Simulation summary

amorphous InGaZnO4 of low density (5.24 g/cm³), O atom (of a hydroxyl; neighbours Ga at 1.88 Å (which has 4 O), In at 2.17 Å (5 O); H at 0.977 Å; 0.98 Å from the defect) at interstitial H (charge +1; as a hydroxyl; nearest metals Ga at 2.3 Å, Zn at 2.5 Å, In at 2.6 Å, Ga at 2.8 Å and Zn at 3.4 Å)
functional: r²SCAN
remark: not checked against measurements; a learned potential made the glass; includes a lasting rearrangement of the glass; without the cell's charged background, about 0.2 eV higher per unit of positive charge; with the core hole its sign may differ
initial-state ΔBE(O 1s) vs. the O mean in the defect-free film: 1.09 eV
O 1s binding energy shift without final-state effects, relative to the same atom in the absence of the defect: 1.25 eV

methyl-terminated amorphous SiO2 with residual OH (2.8 Si-CH3 and 1.4 OH per nm²), a model of SiOCH, reaction Ru(tmm)(CO)3 → Ru(tmm)(CO)2* + CO (Ru(tmm)(CO)3 = tricarbonyl(trimethylenemethane)ruthenium) at a full inhibitor layer of butyl(dimethylamino)dimethylsilane (bound by SiMe2(nBu)(NMe2) + H* → SiC6H15* + C2H7N; 0.7 per nm²), 1.45 nm² cell, gas at 10 Pa
functional: transition-state theory on optB88-vdW//r²SCAN+rVV10
remark: not checked against measurements; one patch of a glass that a learned potential made; the slab may have a lower form; with estimated vibrations
Arrhenius activation energy for product desorption into the gas phase at 250 °C: 0.26 eV
base-10 logarithm of the product desorption rate constant in s⁻¹ at 250 °C: 11.5